HSE06, with r2SCAN's spin-orbit correction gives SnHfO₄ [Cmmm, orthorhombic] a calculated bandgap of the photodiode absorber of 4.12 eV. HSE06, without spin-orbit coupling predicts that cubic AlP has a calculated bandgap of the photodiode absorber of 2.29 eV. HSE06, with r2SCAN's spin-orbit correction predicts that monoclinic HfO₂ (wavelength: 213, thickness: 1200, diameter: 40, bias: 3, gap: HSE06, bands: semilocal) has a calculated bandgap of the photodiode absorber of 5.68 eV. HSE06, with r2SCAN's spin-orbit correction predicts that PbSb2O6-type SrSb₂O₆ (wavelength: 193, thickness: 2000, diameter: 80, bias: 5, gap: HSE06, bands: semilocal) has a calculated bandgap of the photodiode absorber of 4.83 eV. HSE06, with r2SCAN's spin-orbit correction gives MoO₃ [P2/c, monoclinic] (wavelength: 355, thickness: 2000, diameter: 50, bias: 3, gap: HSE06, bands: semilocal) a calculated bandgap of the photodiode absorber of 3.10 eV. HSE06, with r2SCAN's spin-orbit correction predicts that GaCs₂Sb₂ [Pnma, orthorhombic] has a calculated bandgap of the photodiode absorber of 1.50 eV. HSE06, with r2SCAN's spin-orbit correction gives SnCaN₂ [Pca2₁, orthorhombic] a calculated bandgap of the photodiode absorber of 2.14 eV. HSE06, with r2SCAN's spin-orbit correction predicts that FeGeSi₃₀ [P1, triclinic] has a calculated bandgap of the photodiode absorber of 1.23 eV. HSE06, with r2SCAN's spin-orbit correction and a shift set by hand gives Cd₄SeS₃ [P-43m, cubic] (wavelength: 405, thickness: 500, diameter: 20, bias: 1.2, gap: HSE06, bands: semilocal, shift: 0.51) (remark: with an input set by hand) a calculated bandgap of the photodiode absorber of 2.41 eV. HSE06, with r2SCAN's spin-orbit correction and a shift set by hand predicts that K2NiF4-type SnBa₂O₄ (wavelength: 248, thickness: 2000, diameter: 50, bias: 3, gap: HSE06, bands: semilocal, shift: 0.19) (remark: with an input set by hand) has a calculated bandgap of the photodiode absorber of 4.64 eV. G0W0 from r2SCAN, with r2SCAN's spin-orbit correction predicts that Tl₄Ge₈S₃ [R-3m, rhombohedral] (wavelength: 850, thickness: 1500, diameter: 20, bias: 2, gap: G0W0, bands: hse06) has a calculated bandgap of the photodiode absorber of 0.69 eV. HSE06, with r2SCAN's spin-orbit correction gives Ga3AlO6 [R-3] (wavelength: 193, thickness: 1200, diameter: 40, bias: 3, gap: HSE06, bands: semilocal) a calculated bandgap of the photodiode absorber of 4.83 eV.